DFT results

Compound & Symmetry & Case & Theory & Remark & Result \\
\hline
L12 TiZn3(1 1 1) surface & Pm-3m & 8.9 Å film & DFT-LDA & - & density of states within about 0.2 eV of the Fermi level 0.866 states/eV per atom \\
ordered Sn0.5Ge0.5 & - & slab model of the (100) surface, about 11 Å thick, with Pb for the outermost Sn & r²SCAN & - & density of states within about 0.2 eV of the Fermi level 0.376 states/eV per atom \\
L12-ordered Fe3Pt(1 1 1) surface & - & 4.3 Å film & GGA-PBE & - & density of states within about 0.2 eV of the Fermi level 1.219 states/eV per atom; spin polarisation near the Fermi level -62.14 %; largest spin moment on one atom 2.899 μB \\
ordered WGe0.5Si1.5 & Amm2 & - & GGA-PBE & doubtful & density of states within about 0.2 eV of the Fermi level 0.112 states/eV per atom \\
cobalt nickel silicide (CoNi2Si6) & Immm & (1 0 0) facet, 5.7 Å film & r²SCAN & doubtful & density of states within about 0.2 eV of the Fermi level 0.455 states/eV per atom \\
titanium molybdenum nitride (TiMoN) & I-4m2 & (1 0 0) facet, 6.4 Å film & GGA-PBE & - & density of states within about 0.2 eV of the Fermi level 0.879 states/eV per atom \\
MoGeSi & I4mm & - & GGA-PBEsol & - & density of states within about 0.2 eV of the Fermi level 0.138 states/eV per atom \\
yttrium aluminum silicide (Y2AlSi2) & Immm & - & PW91 & - & density of states within about 0.2 eV of the Fermi level 0.473 states/eV per atom \\
β-Hg & I4/mmm & (100) surface, 13.3 Å film & DFT-LDA & - & density of states within about 0.2 eV of the Fermi level 0.195 states/eV per atom \\
C14 TaCo2(10-10) surface & - & 4.1 Å film & r²SCAN & doubtful: the average over energy may be far from the value at the Fermi level itself, and can even change the other way & density of states within about 0.2 eV of the Fermi level 1.312 states/eV per atom \\
orthorhombic NiSi(1 0 0) surface & Pnma & 10.2 Å film & DFT-LDA & - & density of states within about 0.2 eV of the Fermi level 0.433 states/eV per atom \\
ScZn2 & I41/amd & (001) surface, 5.9 Å film & DFT-LDA & - & density of states within about 0.2 eV of the Fermi level 0.832 states/eV per atom \\